Relaxed structures from a DFT study of a neutral Pb atom on Si's site in Br-covered Si(001)-2×1

They can include metastable forms and reference structures, such as a clean host or a free molecule. Learned potentials proposed many of the starting structures, and made any amorphous part.

A slab (Br16H32PbSi223), relaxed in r2SCAN+rVV10 with the first 64 atoms held:
272
Lattice="15.3748 0 0 0 15.3748 0 0 0 32.5" pbc="T T F"
H 1.133 1.922 6
H 2.711 1.922 6
H 4.977 1.922 6
H 6.554 1.922 6
H 8.82 1.922 6
H 10.398 1.922 6
H 12.664 1.922 6
H 14.242 1.922 6
H 1.133 5.766 6
H 2.711 5.766 6
H 4.977 5.766 6
H 6.554 5.766 6
H 8.82 5.766 6
H 10.398 5.766 6
H 12.664 5.766 6
H 14.242 5.766 6
H 1.133 9.609 6
H 2.711 9.609 6
H 4.977 9.609 6
H 6.554 9.609 6
H 8.82 9.609 6
H 10.398 9.609 6
H 12.664 9.609 6
H 14.242 9.609 6
H 1.133 13.453 6
H 2.711 13.453 6
H 4.977 13.453 6
H 6.554 13.453 6
H 8.82 13.453 6
H 10.398 13.453 6
H 12.664 13.453 6
H 14.242 13.453 6
Si 0 1.922 6.968
Si 3.844 1.922 6.968
Si 7.687 1.922 6.968
Si 11.531 1.922 6.968
Si 0 5.766 6.968
Si 3.844 5.766 6.968
Si 7.687 5.766 6.968
Si 11.531 5.766 6.968
Si 0 9.609 6.968
Si 3.844 9.609 6.968
Si 7.687 9.609 6.968
Si 11.531 9.609 6.968
Si 0 13.453 6.968
Si 3.844 13.453 6.968
Si 7.687 13.453 6.968
Si 11.531 13.453 6.968
Si 0 0 8.327
Si 3.844 0 8.327
Si 7.687 0 8.327
Si 11.531 0 8.327
Si 0 3.844 8.327
Si 3.844 3.844 8.327
Si 7.687 3.844 8.327
Si 11.531 3.844 8.327
Si 0 7.687 8.327
Si 3.844 7.687 8.327
Si 7.687 7.687 8.327
Si 11.531 7.687 8.327
Si 0 11.531 8.327
Si 3.844 11.531 8.327
Si 7.687 11.531 8.327
Si 11.531 11.531 8.327
Si 1.922 0 9.682
Si 5.766 0 9.688
Si 9.609 0 9.681
Si 13.453 0 9.687
Si 1.922 3.844 9.682
Si 5.766 3.844 9.687
Si 9.609 3.844 9.681
Si 13.453 3.844 9.687
Si 1.922 7.687 9.682
Si 5.766 7.687 9.687
Si 9.609 7.687 9.681
Si 13.453 7.687 9.687
Si 1.922 11.531 9.682
Si 5.766 11.531 9.687
Si 9.609 11.531 9.681
Si 13.453 11.531 9.687
Si 1.922 1.922 11.038
Si 5.766 1.922 11.048
Si 9.609 1.922 11.037
Si 13.452 1.923 11.047
Si 1.922 5.766 11.038
Si 5.766 5.766 11.048
Si 9.609 5.766 11.037
Si 13.452 5.766 11.048
Si 1.922 9.609 11.038
Si 5.766 9.609 11.048
Si 9.609 9.609 11.037
Si 13.452 9.609 11.048
Si 1.922 13.453 11.038
Si 5.766 13.453 11.048
Si 9.609 13.453 11.037
Si 13.452 13.452 11.047
Si 0.005 1.923 12.401
Si 3.839 1.923 12.401
Si 7.695 1.922 12.402
Si 11.524 1.923 12.4
Si 0.006 5.766 12.401
Si 3.838 5.766 12.402
Si 7.694 5.766 12.402
Si 11.524 5.766 12.401
Si 0.006 9.608 12.401
Si 3.838 9.609 12.402
Si 7.694 9.609 12.402
Si 11.524 9.609 12.401
Si 0.005 13.451 12.401
Si 3.838 13.453 12.401
Si 7.695 13.452 12.402
Si 11.525 13.452 12.4
Si 0.006 0 13.757
Si 3.837 0.001 13.76
Si 7.699 0 13.761
Si 11.521 0 13.757
Si 0.008 3.845 13.761
Si 3.835 3.845 13.761
Si 7.699 3.844 13.761
Si 11.521 3.845 13.76
Si 0.008 7.687 13.761
Si 3.835 7.688 13.761
Si 7.698 7.687 13.762
Si 11.521 7.688 13.761
Si 0.008 11.529 13.761
Si 3.835 11.531 13.761
Si 7.699 11.53 13.761
Si 11.521 11.531 13.76
Si 1.92 0 15.131
Si 5.769 0 15.1
Si 9.613 0 15.139
Si 13.45 0 15.098
Si 1.921 3.845 15.139
Si 5.767 3.844 15.1
Si 9.61 3.845 15.142
Si 13.451 3.846 15.1
Si 1.921 7.687 15.139
Si 5.767 7.687 15.1
Si 9.61 7.687 15.142
Si 13.451 7.687 15.1
Si 1.921 11.53 15.139
Si 5.767 11.53 15.1
Si 9.61 11.53 15.142
Si 13.451 11.529 15.1
Si 13.451 1.922 16.448
Si 13.45 13.452 16.448
Si 1.919 1.919 16.499
Si 5.77 1.923 16.451
Si 9.613 1.921 16.507
Si 1.921 5.767 16.507
Si 5.767 5.766 16.451
Si 9.611 5.766 16.512
Si 13.449 5.767 16.453
Si 1.921 9.608 16.507
Si 5.767 9.609 16.451
Si 9.611 9.608 16.512
Si 13.449 9.608 16.453
Si 1.919 13.456 16.499
Si 5.77 13.452 16.451
Si 9.613 13.453 16.507
Si 3.87 1.918 17.827
Si 7.664 1.922 17.839
Si 11.563 1.926 17.841
Si 15.344 1.918 17.831
Si 3.874 5.766 17.837
Si 7.659 5.766 17.841
Si 11.56 5.769 17.848
Si 15.342 5.766 17.837
Si 3.874 9.608 17.837
Si 7.659 9.609 17.841
Si 11.56 9.606 17.848
Si 15.342 9.609 17.837
Si 11.563 13.449 17.841
Si 3.87 13.456 17.827
Si 7.664 13.453 17.839
Si 15.344 13.457 17.831
Si 3.886 0 19.189
Si 7.646 0 19.198
Si 11.58 0 19.194
Si 15.33 0 19.195
Si 3.881 3.837 19.184
Si 7.655 3.843 19.2
Si 11.577 3.847 19.207
Si 15.33 3.838 19.187
Si 3.889 7.687 19.2
Si 7.644 7.687 19.201
Si 11.568 7.687 19.217
Si 15.324 7.687 19.197
Si 3.881 11.538 19.184
Si 7.655 11.532 19.2
Si 11.577 11.528 19.207
Si 15.33 11.537 19.187
Si 1.923 0 20.46
Si 9.616 0 20.459
Si 1.917 3.84 20.456
Si 9.615 3.855 20.484
Si 1.918 7.687 20.459
Si 9.597 7.688 20.488
Si 1.917 11.535 20.456
Si 9.615 11.52 20.484
Si 5.761 0 20.638
Si 13.454 0 20.645
Si 5.761 3.825 20.621
Si 13.464 3.84 20.644
Si 5.77 7.687 20.648
Si 5.761 11.55 20.621
Si 13.464 11.534 20.645
Si 13.453 7.687 20.657
Si 1.922 1.922 21.787
Si 9.615 1.919 21.791
Si 1.91 5.762 21.781
Si 9.6 5.776 21.832
Si 1.91 9.612 21.781
Si 9.6 9.599 21.832
Si 1.922 13.453 21.787
Si 9.615 13.456 21.792
Si 5.761 1.916 22.034
Si 13.456 1.92 22.039
Si 5.749 5.738 22.008
Si 13.467 5.757 22.043
Si 5.749 9.637 22.008
Si 13.467 9.617 22.043
Si 5.761 13.458 22.034
Si 13.456 13.454 22.039
Si 3.745 5.746 23.247
Si 3.745 9.629 23.247
Si 0.098 1.919 23.277
Si 3.746 1.923 23.28
Si 7.782 1.884 23.268
Si 11.44 1.921 23.284
Si 7.733 5.633 23.267
Si 0.106 5.775 23.3
Si 11.458 5.755 23.294
Si 0.106 9.599 23.3
Si 11.458 9.62 23.294
Si 7.733 9.741 23.267
Si 0.098 13.455 23.277
Si 3.746 13.452 23.28
Si 7.782 13.49 23.269
Si 11.44 13.454 23.284
Si 3.201 7.687 24.438
Si 0.718 0 24.49
Si 3.13 0 24.488
Si 8.411 0 24.492
Si 10.822 0 24.494
Si 0.711 3.841 24.489
Si 3.123 3.844 24.491
Si 8.396 3.771 24.488
Si 10.809 3.834 24.501
Si 0.79 7.687 24.515
Si 0.711 11.534 24.489
Si 3.123 11.531 24.491
Si 10.81 11.54 24.501
Si 8.396 11.603 24.488
Si 11.076 7.687 24.566
Pb 8.4 7.687 24.784
Br 4.154 7.688 26.442
Br 12.063 7.688 26.545
Br 3.869 0.001 26.582
Br 7.673 0.001 26.585
Br 11.559 0.001 26.588
Br 15.366 0 26.588
Br 15.319 3.843 26.573
Br 3.836 3.862 26.592
Br 7.635 3.85 26.568
Br 11.496 3.854 26.612
Br 3.836 11.513 26.592
Br 7.635 11.523 26.569
Br 11.496 11.521 26.612
Br 15.319 11.531 26.573
Br 0.296 7.687 26.681
Br 7.84 7.69 27.31

A slab (Br16H32PbSi223), relaxed in r2SCAN+rVV10 with the first 64 atoms held:
272
Lattice="15.3748 0 0 0 15.3748 0 0 0 32.5" pbc="T T F"
H 1.133 1.922 6
H 2.711 1.922 6
H 4.977 1.922 6
H 6.554 1.922 6
H 8.82 1.922 6
H 10.398 1.922 6
H 12.664 1.922 6
H 14.242 1.922 6
H 1.133 5.766 6
H 2.711 5.766 6
H 4.977 5.766 6
H 6.554 5.766 6
H 8.82 5.766 6
H 10.398 5.766 6
H 12.664 5.766 6
H 14.242 5.766 6
H 1.133 9.609 6
H 2.711 9.609 6
H 4.977 9.609 6
H 6.554 9.609 6
H 8.82 9.609 6
H 10.398 9.609 6
H 12.664 9.609 6
H 14.242 9.609 6
H 1.133 13.453 6
H 2.711 13.453 6
H 4.977 13.453 6
H 6.554 13.453 6
H 8.82 13.453 6
H 10.398 13.453 6
H 12.664 13.453 6
H 14.242 13.453 6
Si 0 1.922 6.968
Si 3.844 1.922 6.968
Si 7.687 1.922 6.968
Si 11.531 1.922 6.968
Si 0 5.766 6.968
Si 3.844 5.766 6.968
Si 7.687 5.766 6.968
Si 11.531 5.766 6.968
Si 0 9.609 6.968
Si 3.844 9.609 6.968
Si 7.687 9.609 6.968
Si 11.531 9.609 6.968
Si 0 13.453 6.968
Si 3.844 13.453 6.968
Si 7.687 13.453 6.968
Si 11.531 13.453 6.968
Si 0 0 8.327
Si 3.844 0 8.327
Si 7.687 0 8.327
Si 11.531 0 8.327
Si 0 3.844 8.327
Si 3.844 3.844 8.327
Si 7.687 3.844 8.327
Si 11.531 3.844 8.327
Si 0 7.687 8.327
Si 3.844 7.687 8.327
Si 7.687 7.687 8.327
Si 11.531 7.687 8.327
Si 0 11.531 8.327
Si 3.844 11.531 8.327
Si 7.687 11.531 8.327
Si 11.531 11.531 8.327
Si 1.922 0 9.681
Si 5.766 0 9.687
Si 9.609 0 9.681
Si 13.453 0.001 9.687
Si 1.922 3.843 9.682
Si 5.766 3.844 9.687
Si 9.609 3.844 9.681
Si 13.453 3.844 9.687
Si 1.922 7.688 9.682
Si 5.766 7.687 9.687
Si 9.609 7.687 9.681
Si 13.453 7.688 9.687
Si 1.922 11.531 9.681
Si 5.766 11.531 9.687
Si 9.609 11.531 9.681
Si 13.453 11.531 9.687
Si 1.922 1.922 11.038
Si 5.766 1.922 11.049
Si 9.609 1.922 11.037
Si 13.453 1.922 11.048
Si 1.923 5.766 11.037
Si 5.766 5.766 11.048
Si 9.609 5.766 11.037
Si 13.452 5.766 11.047
Si 1.922 9.609 11.038
Si 5.766 9.609 11.049
Si 9.609 9.609 11.037
Si 13.453 9.609 11.048
Si 1.923 13.453 11.036
Si 5.766 13.453 11.048
Si 9.608 13.453 11.036
Si 13.451 13.453 11.045
Si 0.006 1.921 12.402
Si 3.839 1.922 12.402
Si 7.694 1.922 12.403
Si 11.524 1.922 12.401
Si 0.006 5.765 12.4
Si 3.838 5.766 12.402
Si 7.694 5.765 12.402
Si 11.524 5.766 12.401
Si 0.006 9.609 12.402
Si 3.839 9.61 12.402
Si 7.694 9.609 12.403
Si 11.524 9.609 12.401
Si 0.005 13.453 12.395
Si 3.839 13.453 12.402
Si 7.694 13.453 12.402
Si 11.523 13.453 12.399
Si 3.836 0 13.761
Si 7.699 -0.001 13.762
Si 11.52 -0.001 13.759
Si 0.009 3.845 13.759
Si 3.835 3.844 13.761
Si 7.698 3.844 13.762
Si 11.52 3.844 13.76
Si 0.009 7.686 13.76
Si 3.835 7.688 13.761
Si 7.698 7.687 13.762
Si 11.52 7.688 13.76
Si 0.009 11.535 13.756
Si 3.836 11.532 13.761
Si 7.699 11.531 13.762
Si 11.52 11.533 13.759
Si 0.009 15.37 13.757
Si 5.768 -0.001 15.102
Si 9.611 0 15.142
Si 1.921 3.844 15.139
Si 5.767 3.844 15.101
Si 9.61 3.844 15.143
Si 13.452 3.845 15.098
Si 1.921 7.687 15.139
Si 5.766 7.687 15.101
Si 9.61 7.687 15.143
Si 13.452 7.686 15.098
Si 1.921 11.536 15.135
Si 5.768 11.532 15.102
Si 9.611 11.531 15.142
Si 13.452 11.535 15.094
Si 1.921 15.37 15.135
Si 13.452 15.371 15.094
Si 13.452 1.918 16.441
Si 13.452 9.613 16.441
Si 13.452 13.453 16.45
Si 1.914 1.917 16.498
Si 5.767 1.922 16.452
Si 9.611 1.922 16.51
Si 1.92 5.766 16.508
Si 5.766 5.766 16.453
Si 9.611 5.766 16.513
Si 13.448 5.766 16.452
Si 1.914 9.614 16.498
Si 5.767 9.609 16.452
Si 9.611 9.609 16.51
Si 1.93 13.453 16.509
Si 5.772 13.453 16.456
Si 9.613 13.453 16.512
Si 3.864 1.913 17.824
Si 7.66 1.924 17.842
Si 11.568 1.922 17.835
Si 15.338 1.919 17.831
Si 3.873 5.765 17.838
Si 7.658 5.766 17.842
Si 11.561 5.765 17.849
Si 15.34 5.766 17.837
Si 3.864 9.618 17.824
Si 7.66 9.608 17.842
Si 11.568 9.609 17.835
Si 15.338 9.612 17.831
Si 3.883 13.453 17.848
Si 7.664 13.453 17.846
Si 11.564 13.453 17.846
Si 15.349 13.453 17.83
Si 3.897 0.006 19.203
Si 7.654 0.003 19.204
Si 11.582 0.006 19.2
Si 3.87 3.829 19.18
Si 7.649 3.845 19.203
Si 11.576 3.837 19.202
Si 15.315 3.839 19.191
Si 3.87 7.702 19.18
Si 7.649 7.686 19.203
Si 11.576 7.694 19.202
Si 15.315 7.692 19.191
Si 3.897 11.525 19.203
Si 7.654 11.528 19.204
Si 11.582 11.525 19.2
Si 15.336 11.534 19.189
Si 15.336 15.372 19.189
Si 1.925 -0.001 20.46
Si 9.619 0.012 20.474
Si 1.904 3.838 20.453
Si 9.615 3.844 20.476
Si 1.904 7.693 20.453
Si 9.615 7.687 20.476
Si 1.925 11.532 20.46
Si 9.619 11.519 20.474
Si 5.748 3.816 20.618
Si 5.748 7.715 20.618
Si 13.466 11.533 20.641
Si 13.466 15.373 20.641
Si 5.779 0.008 20.654
Si 13.45 3.848 20.658
Si 13.45 7.683 20.658
Si 5.779 11.523 20.654
Si 1.92 1.921 21.786
Si 9.62 1.931 21.817
Si 1.84 5.765 21.769
Si 9.643 5.766 21.785
Si 1.92 9.61 21.786
Si 9.62 9.6 21.817
Si 1.931 13.453 21.789
Si 9.628 13.453 21.783
Si 5.591 5.766 21.921
Si 13.472 1.916 22.036
Si 13.472 9.616 22.036
Si 5.768 13.453 22.036
Si 13.464 13.453 22.035
Si 5.787 1.927 22.062
Si 13.443 5.766 22.07
Si 5.787 9.604 22.062
Si 3.662 5.765 23.217
Si 0.106 1.924 23.292
Si 3.752 1.914 23.265
Si 7.807 1.886 23.328
Si 11.466 1.908 23.282
Si 0.074 5.766 23.32
Si 11.422 5.766 23.295
Si 0.106 9.607 23.292
Si 3.752 9.617 23.265
Si 7.807 9.645 23.328
Si 11.466 9.623 23.282
Si 0.105 13.453 23.275
Si 3.755 13.453 23.285
Si 7.794 13.453 23.252
Si 11.451 13.453 23.28
Pb 7.631 5.766 23.519
Si 3.131 0.002 24.492
Si 0.741 3.839 24.514
Si 3.15 3.842 24.455
Si 10.901 3.814 24.525
Si 0.741 7.692 24.514
Si 3.15 7.689 24.455
Si 10.901 7.717 24.525
Si 0.719 11.534 24.49
Si 3.131 11.529 24.492
Si 10.828 11.539 24.495
Si 8.417 11.576 24.484
Si 8.417 15.33 24.484
Si 0.719 15.372 24.49
Si 10.828 15.367 24.495
Si 8.515 3.641 24.718
Si 8.514 7.89 24.719
Br 4.04 3.869 26.493
Br 4.04 7.662 26.492
Br 3.851 0.015 26.593
Br 11.535 0.001 26.601
Br 11.798 3.843 26.556
Br 11.797 7.688 26.557
Br 3.851 11.517 26.593
Br 11.534 11.531 26.601
Br 15.345 11.536 26.581
Br 7.651 11.595 26.568
Br 7.651 15.313 26.568
Br 15.345 15.369 26.581
Br 0.134 3.832 26.651
Br 0.134 7.698 26.651
Br 7.939 3.628 26.862
Br 7.94 7.904 26.863

A slab (Br16H32PbSi223), relaxed in r2SCAN+rVV10 with the first 64 atoms held:
272
Lattice="15.3748 0 0 0 15.3748 0 0 0 32.5" pbc="T T F"
H 1.133 1.922 6
H 2.711 1.922 6
H 4.977 1.922 6
H 6.554 1.922 6
H 8.82 1.922 6
H 10.398 1.922 6
H 12.664 1.922 6
H 14.242 1.922 6
H 1.133 5.766 6
H 2.711 5.766 6
H 4.977 5.766 6
H 6.554 5.766 6
H 8.82 5.766 6
H 10.398 5.766 6
H 12.664 5.766 6
H 14.242 5.766 6
H 1.133 9.609 6
H 2.711 9.609 6
H 4.977 9.609 6
H 6.554 9.609 6
H 8.82 9.609 6
H 10.398 9.609 6
H 12.664 9.609 6
H 14.242 9.609 6
H 1.133 13.453 6
H 2.711 13.453 6
H 4.977 13.453 6
H 6.554 13.453 6
H 8.82 13.453 6
H 10.398 13.453 6
H 12.664 13.453 6
H 14.242 13.453 6
Si 0 1.922 6.968
Si 3.844 1.922 6.968
Si 7.687 1.922 6.968
Si 11.531 1.922 6.968
Si 0 5.766 6.968
Si 3.844 5.766 6.968
Si 7.687 5.766 6.968
Si 11.531 5.766 6.968
Si 0 9.609 6.968
Si 3.844 9.609 6.968
Si 7.687 9.609 6.968
Si 11.531 9.609 6.968
Si 0 13.453 6.968
Si 3.844 13.453 6.968
Si 7.687 13.453 6.968
Si 11.531 13.453 6.968
Si 0 0 8.327
Si 3.844 0 8.327
Si 7.687 0 8.327
Si 11.531 0 8.327
Si 0 3.844 8.327
Si 3.844 3.844 8.327
Si 7.687 3.844 8.327
Si 11.531 3.844 8.327
Si 0 7.687 8.327
Si 3.844 7.687 8.327
Si 7.687 7.687 8.327
Si 11.531 7.687 8.327
Si 0 11.531 8.327
Si 3.844 11.531 8.327
Si 7.687 11.531 8.327
Si 11.531 11.531 8.327
Si 1.922 0 9.682
Si 5.766 0.001 9.687
Si 9.609 0 9.682
Si 13.453 0.002 9.685
Si 1.922 3.844 9.682
Si 5.766 3.844 9.688
Si 9.609 3.844 9.682
Si 13.453 3.844 9.687
Si 1.922 7.687 9.682
Si 5.766 7.687 9.688
Si 9.609 7.687 9.682
Si 13.453 7.687 9.687
Si 1.922 11.531 9.682
Si 5.766 11.53 9.687
Si 9.609 11.531 9.682
Si 13.453 11.529 9.685
Si 1.922 1.922 11.039
Si 5.766 1.922 11.049
Si 9.609 1.922 11.039
Si 13.453 1.923 11.048
Si 1.922 5.766 11.038
Si 5.766 5.766 11.049
Si 9.609 5.766 11.038
Si 13.453 5.766 11.047
Si 1.922 9.609 11.039
Si 5.766 9.609 11.049
Si 9.609 9.609 11.039
Si 13.453 9.608 11.048
Si 1.922 13.453 11.037
Si 5.766 13.453 11.047
Si 9.609 13.453 11.037
Si 13.453 13.453 11.039
Si 0.006 1.922 12.403
Si 3.838 1.922 12.403
Si 7.693 1.922 12.403
Si 11.525 1.923 12.403
Si 0.005 5.765 12.401
Si 3.837 5.766 12.403
Si 7.694 5.765 12.403
Si 11.526 5.766 12.401
Si 0.006 9.608 12.403
Si 3.838 9.609 12.403
Si 7.693 9.609 12.403
Si 11.525 9.609 12.403
Si 0.001 13.453 12.394
Si 3.838 13.453 12.4
Si 7.693 13.453 12.4
Si 11.53 13.453 12.394
Si 3.835 -0.001 13.761
Si 0.009 3.845 13.762
Si 3.834 3.844 13.763
Si 7.697 3.843 13.763
Si 11.522 3.845 13.762
Si 0.009 7.686 13.762
Si 3.834 7.688 13.763
Si 7.697 7.687 13.763
Si 11.522 7.686 13.762
Si 0.005 11.534 13.756
Si 3.835 11.533 13.761
Si 7.696 11.532 13.761
Si 11.526 11.535 13.756
Si 0.005 15.371 13.756
Si 7.696 15.373 13.761
Si 11.526 15.371 13.756
Si 13.453 0 15.102
Si 1.921 3.845 15.142
Si 5.766 3.843 15.102
Si 9.61 3.844 15.142
Si 13.453 3.845 15.103
Si 1.921 7.687 15.142
Si 5.765 7.688 15.103
Si 9.61 7.687 15.142
Si 13.453 7.686 15.103
Si 1.916 11.538 15.131
Si 5.765 11.533 15.103
Si 9.615 11.538 15.131
Si 13.453 11.531 15.102
Si 1.916 15.368 15.131
Si 5.765 15.373 15.103
Si 9.615 15.368 15.131
Si 1.91 1.912 16.494
Si 5.766 1.921 16.453
Si 9.621 1.912 16.494
Si 13.453 1.923 16.455
Si 1.923 5.766 16.514
Si 5.766 5.766 16.454
Si 9.608 5.766 16.514
Si 13.453 5.766 16.458
Si 1.91 9.62 16.494
Si 5.765 9.611 16.453
Si 9.621 9.619 16.494
Si 13.453 9.608 16.455
Si 1.924 13.453 16.508
Si 5.765 13.453 16.459
Si 9.607 13.453 16.508
Si 13.453 13.453 16.453
Si 3.855 1.907 17.82
Si 7.676 1.907 17.82
Si 11.561 1.923 17.842
Si 15.344 1.924 17.842
Si 3.877 5.765 17.846
Si 7.654 5.766 17.846
Si 11.56 5.765 17.846
Si 15.345 5.766 17.846
Si 3.855 9.624 17.82
Si 7.676 9.624 17.82
Si 11.561 9.607 17.842
Si 15.344 9.608 17.842
Si 3.872 13.453 17.848
Si 7.658 13.453 17.848
Si 11.558 13.453 17.838
Si 15.348 13.453 17.838
Si 3.887 0.002 19.207
Si 7.644 0.003 19.207
Si 11.573 -0.001 19.198
Si 15.333 -0.001 19.198
Si 3.864 3.819 19.177
Si 7.667 3.819 19.177
Si 11.573 3.845 19.208
Si 15.332 3.845 19.208
Si 3.864 7.712 19.177
Si 7.667 7.712 19.177
Si 11.573 7.686 19.208
Si 15.332 7.687 19.208
Si 3.887 11.528 19.207
Si 7.644 11.529 19.207
Si 11.573 11.532 19.198
Si 15.333 11.532 19.198
Si 1.919 0.004 20.473
Si 9.611 0.004 20.473
Si 5.766 3.688 20.549
Si 1.92 3.846 20.486
Si 9.611 3.846 20.486
Si 1.92 7.685 20.486
Si 9.611 7.685 20.486
Si 5.765 7.843 20.549
Si 1.919 11.527 20.473
Si 9.611 11.527 20.473
Si 13.453 11.538 20.639
Si 13.453 15.368 20.639
Si 13.453 3.845 20.657
Si 13.453 7.686 20.657
Si 5.766 11.546 20.662
Si 5.765 15.36 20.662
Si 1.913 1.924 21.81
Si 9.618 1.924 21.81
Si 1.876 5.766 21.827
Si 9.654 5.765 21.826
Si 1.913 9.607 21.81
Si 9.618 9.607 21.81
Si 1.92 13.453 21.794
Si 9.611 13.453 21.794
Si 13.453 1.908 22.031
Si 13.453 9.623 22.031
Si 5.765 13.453 22.047
Si 13.453 13.453 22.039
Si 5.765 1.889 22.061
Pb 5.765 5.766 22.118
Si 13.453 5.766 22.059
Si 5.765 9.642 22.061
Si 0.076 1.91 23.288
Si 3.735 1.932 23.302
Si 7.795 1.932 23.302
Si 11.455 1.911 23.289
Si 0.064 5.766 23.32
Si 11.466 5.766 23.32
Si 0.076 9.621 23.289
Si 3.736 9.599 23.303
Si 7.795 9.599 23.302
Si 11.455 9.621 23.289
Si 0.094 13.453 23.282
Si 3.745 13.453 23.282
Si 7.785 13.453 23.283
Si 11.437 13.453 23.282
Si 3.558 5.765 23.447
Si 7.972 5.766 23.447
Si 0.648 3.819 24.533
Si 10.882 3.819 24.533
Si 0.648 7.712 24.533
Si 10.883 7.712 24.533
Si 0.711 11.537 24.497
Si 3.124 11.534 24.495
Si 8.407 11.534 24.495
Si 10.82 11.537 24.497
Si 0.711 15.369 24.497
Si 3.124 15.372 24.495
Si 8.407 15.372 24.495
Si 10.82 15.369 24.497
Si 3.046 3.798 24.58
Si 8.484 3.798 24.58
Si 3.047 7.733 24.58
Si 8.484 7.733 24.58
Br 11.615 3.832 26.628
Br 15.29 3.831 26.628
Br 11.616 7.699 26.628
Br 15.29 7.699 26.628
Br 3.857 11.546 26.592
Br 7.672 11.544 26.591
Br 11.55 11.536 26.595
Br 15.356 11.535 26.595
Br 3.859 15.361 26.591
Br 7.672 15.361 26.591
Br 11.55 15.37 26.595
Br 15.356 15.37 26.595
Br 3.806 3.805 26.666
Br 7.722 3.803 26.665
Br 3.809 7.727 26.665
Br 7.724 7.727 26.665
